Calculations on Li2PdH2 [I4/mmm, no. 139] with DFT (r2SCAN) yield a H-s PDOS at EF of 0.008 per eV per atom of any kind. With DFT (r2SCAN), we obtain for ErMgRuH6 [F-43m] a H-s PDOS at EF of 0.041 per eV per atom of any kind. Calculations on LuRuCdH6 [F-43m, no. 216] with DFT (r2SCAN) yield a H-s PDOS at EF of 0.077 per eV per atom of any kind. Calculations on LiMgPdH6 [F-43m] with DFT (r2SCAN) yield a H-s PDOS at EF of 0.104 per eV per atom of any kind.